We ran r2SCAN+SOC on ZnHgCd4S6 (P3m1) and found that its volume is 24.5 Å³/atom.
We ran SevenNet-0 (machine-learned potential) on stannite HgCu2GeTe4 (remark: without LO-TO splitting) and found that its top optical phonon is 180 cm-1.
We ran DFT (PBEsol) on Cd3MgTe3Se (Pm) and found that its mean electron mass is 0.08 m_e.
When tellurium trioxide (R-3c) (at 4 GPa) is calculated with DFT (PBEsol), the lowest optical phonon at the zone centre (negative if imaginary) is 200.5 cm⁻¹, the mean lattice thermal conductivity at 300 K is 56.25 W/(m K), the lattice thermal conductivity across the c axis at 300 K is 47.88 W/(m K), the lattice thermal conductivity along the c axis at 300 K is 72.98 W/(m K) and the mean lattice thermal conductivity at 300 K with a single isotope of each element is 58.30 W/(m K).
When lithium tetrafluoroaluminate (Cmmm) is calculated with DFT (PBEsol), the lowest optical phonon at the zone centre (negative if imaginary) is 83.14 cm⁻¹.
When CaLi4As2 (R-3m) is calculated with DFT (PBEsol) (remark: without LO-TO splitting), the top optical phonon is 445 cm-1.
When γ-indium monoselenide (R3m) (+4.5% shear strain between [1-100] and [0001]) is calculated with LDA (VWN), the computed smallest direct gap is 0.229 eV. Measurements on unstrained InSe (rhombohedral, R3m) find a smallest direct gap of 1.35 eV.
When Al4PAs2Sb (P-4m2) is calculated with DFT-LDA, the shear modulus (Hill average) is 38.83 GPa, the Young's modulus (Hill average) is 99.05 GPa, the elastic constant C11 is 134.3 GPa, the elastic constant C12 is 31.74 GPa and the elastic constant C13 is 55.90 GPa.
We ran r2SCAN meta-GGA on CuTi3 (Pm-3n) (remark: without LO-TO splitting) and found that its top optical phonon is 305 cm-1.
When AlCuSSe (Cc) is calculated with mTASK, the computed band gap is 2.80 eV.
We ran DFT (PBEsol) on Ba2SrCaSe4 (P2/m) and found that its static permittivity is 13.2.
When K2CsAs (Fm-3m) is calculated with DFT (PBEsol), the volume is 34.1 Å³/atom.
We ran DFT (PBEsol) on Hg4SeTe3 (Pmm2) (remark: metallic, and in good metals electrons carry most of the heat; the lattice part leaves out scattering by electrons, so may be too high) and found that its lowest optical phonon at the zone centre (negative if imaginary) is 17.38 cm⁻¹, its mean lattice thermal conductivity at 300 K is 1.005 W/(m K) and its mean lattice thermal conductivity at 300 K with a single isotope of each element is 1.006 W/(m K).
When Au2RbKCs2P2 (Pm) (at 2 GPa) is calculated with SevenNet-l3i5 (machine-learned potential), the lowest optical phonon at the zone centre (negative if imaginary) is 45.82 cm⁻¹.
When NbTa2MoC4 (P4/mmm) is calculated with DFT (PBEsol), the volume is 10.8 Å³/atom.
When HfVSi (P4/nmm) is calculated with r2SCAN meta-GGA, the density is 9.001 g/cm³, the mean distance to the nearest neighbour is 2.592 Å, the lattice constant a is 3.645 Å, the lattice constant c is 7.150 Å and the mean distance from the Hf site to its 5 nearest neighbours is 2.724 Å. In experiments on it, a = 3.662, c = 7.135 Å (PbFCl type).